crystal; symmetry; case; theory; remark; result
reaction Al(CH3CH(CH2)CH3)2(Cp)* → Al(CH3CH(CH2)CH3)(Cp)* + CH3CH(CH2)CH3* on Al-terminated RuAl(100); -; -; harmonic transition-state theory on rev-vdW-DF2; this method missed its lab check on barriers; "base-10 logarithm of the forward reaction rate constant in s⁻¹ at 200 °C 5.0; base-10 logarithm of the forward reaction rate constant in s⁻¹ at 300 °C 6.4; base-10 logarithm of the forward reaction rate constant in s⁻¹ at 400 °C 7.3; base-10 logarithm of the per-site reverse rate constant in s⁻¹ at 300 °C and unit coverages 5.4; log10 of the reaction probability per incident gas molecule at 300 °C 0.0"
single Ta atom on freestanding 1T-TiS2 monolayer with two S vacancies at nearest sites on opposite faces; -; where it lands; r2SCAN+rVV10; the spin state depends on the k-mesh; "local magnetic moment on the Ta atom from Hirshfeld partitioning 0.05 Bohr magnetons; total magnetic moment 0.01 Bohr magnetons"
(2×1)-reconstructed Si(100) carrying one F on every dimer atom; -; etch step (*Si)2(*SiF)Si• + PF5(g) → (*Si)2(*SiF)SiF + PF4(g) (the dangling bond taking F from PF5), 1.18 nm² cell; r2SCAN+rVV10; "this method missed its lab check on barriers; includes a rearrangement after desorption; its electronic state is in doubt; semilocal DFT tends to lower or remove radicals' barriers; the path was followed in a higher electronic state"; Ea,overall (largest rise from any state to a later one, incl. desorption) 0.66 eV
gas-phase reaction YCp2Me → YCp2 + Me; -; -; a collision-limit estimate on PBE0-D3(BJ); not checked against measurements; "log10 of the upper limit to the high-pressure-limit rate constant (s⁻¹) at 200 °C -13.1; log10 of the upper limit to the high-pressure-limit rate constant (s⁻¹) at 300 °C -7.7; log10 of the upper limit to the high-pressure-limit rate constant (s⁻¹) at 400 °C -4.0"
TiB2 (titanium diboride); P6/mmm; Ru interstitial; PBEsol on r2SCAN geometries; "not checked against measurements; may not be converged with the cell's size"; dissolution energy of Ru, referenced to bulk Ru 10.91 eV
an isolated pair of neutral Li and Cs atoms; -; lowest electronic state found, spin-unrestricted; scalar-relativistic MP2; unlike r2SCAN's; "number of spin-up minus spin-down electrons with the atoms 1.6 Å apart 0.00; number of spin-up minus spin-down electrons with the atoms 1.8 Å apart 0.00"
C2H5_ad → C2H4_ad + H_ad on δ-Ni2Si (100) (Ni-terminated, axes b < a < c); -; -; rev-vdW-DF2; this method missed its lab check; activation barrier relative to the adsorbed reactant 0.24 eV
ZrF4 (β polymorph), (100) surface; -; reaction Zr(acac)3* + F* + Sn(acac)2(g) → Zr(acac)4* + SnF(acac)(g) at a top Zr atom (originally bonded to 6 F), 1.54 nm² cell; HSE06-D3(BJ)//r2SCAN+rVV10; "not checked against measurements; a state may be metastable; crowded by its periodic images"; ligand uptake energy (negative = exothermic) 0.62 eV